When Ac2Si2O7 (P2_1/c, No. 14) is calculated with r2SCAN, the ΔEf is -3.5 eV per atom.